With r2SCAN, from the Fermi surface, we obtain for YPd2Si [Pnma, #62] an average plasma frequency ω_p of 2.43 eV.

With r2SCAN, from the Fermi surface, we obtain for NaHgZn4 [P-6m2, #187] an average plasma frequency ω_p of 6.21 eV.

Calculations on NaCu4As2 [R-3m, #166] with r2SCAN, from the Fermi surface yield an average plasma frequency ω_p of 4.17 eV.

With r2SCAN+rVV10, from the Fermi surface, we obtain for Y3IrI3 [P63/mcm, #193] an average plasma frequency ω_p of 1.43 eV.

Calculations on CsRuPt3P2 [P4/nmm, #129] with r2SCAN, from the Fermi surface yield an average plasma frequency ω_p of 3.11 eV.

With r2SCAN, from the Fermi surface, we obtain for Heusler Co2FeSi an average plasma frequency ω_p of 6.30 eV.

Calculations on NbGeAs [P4/nmm, #129] with r2SCAN+rVV10, from the Fermi surface yield an average plasma frequency ω_p of 2.57 eV.

Calculations on full-Heusler Ru2NbGa with r2SCAN, from the Fermi surface yield an average plasma frequency ω_p of 1.22 eV.

With a sum over the Fermi surface (r2SCAN on LDA's structure, without spin-orbit coupling), we obtain for La4Ac2B2N7 [C2/m, #12] an average plasma frequency ω_p of 1.42 eV, a minimum plasma frequency over all directions of 0.48 eV, a maximum plasma frequency over all directions of 2.28 eV, a v_F (rms) of 4.18 10⁵ m/s, a resistivity × mean free path (ρλ) of 104.1 10⁻¹⁶ Ω m² and a ρλ figure of merit along the optimum axis of 41.7 10⁻¹⁶ Ω m².

With r2SCAN, from the Fermi surface, we obtain for Lu5Ir2 [C2/c, #15] an average plasma frequency ω_p of 1.78 eV.

Calculations on Cs3Tl5 [P4/mmm] with r2SCAN+rVV10, from the Fermi surface yield an average plasma frequency ω_p of 2.01 eV.

Calculations on ScZn9Sb2 [P321, #150] with r2SCAN+rVV10, from the Fermi surface yield an average plasma frequency ω_p of 4.95 eV.

Calculations on CaZn [Cmcm, #63] with r2SCAN+rVV10, from the Fermi surface yield an average plasma frequency ω_p of 5.05 eV.

With r2SCAN, from the Fermi surface, we obtain for SrCu4P2 [R-3m, #166] an average plasma frequency ω_p of 2.90 eV.

With r2SCAN+rVV10, from the Fermi surface, we obtain for Y2C2BrF [C2/m, #12] an average plasma frequency ω_p of 4.03 eV.

With r2SCAN, from the Fermi surface, we obtain for SrPa2Pt3P3 [P-6m2, #187] an average plasma frequency ω_p of 1.33 eV.

With PBEsol, from the Fermi surface, we obtain for Th3Cd2C [P4132, #213] an average plasma frequency ω_p of 1.60 eV.

Calculations on Ti3Ni16Ru4P6 [I4mm, #107] with r2SCAN, from the Fermi surface yield an average plasma frequency ω_p of 1.38 eV.

With r2SCAN+rVV10, from the Fermi surface, we obtain for Sr3SnGeN2 [P21/m, #11] an average plasma frequency ω_p of 2.21 eV.

Calculations on YCoGa5 [P4/mmm, #123] with r2SCAN, from the Fermi surface yield an average plasma frequency ω_p of 4.79 eV.

With r2SCAN+rVV10, from the Fermi surface, we obtain for CsPd3Bi3 [P63/m] an average plasma frequency ω_p of 3.09 eV.

Calculations on InNb2CS2 [P-3m1] with r2SCAN+rVV10, from the Fermi surface yield an average plasma frequency ω_p of 4.90 eV.

With PBEsol, from the Fermi surface, we obtain for Ti2NbSi [I-4, #82] an average plasma frequency ω_p of 1.26 eV.

With r2SCAN, from the Fermi surface, we obtain for HfTiNi [Ima2, #46] an average plasma frequency ω_p of 1.87 eV.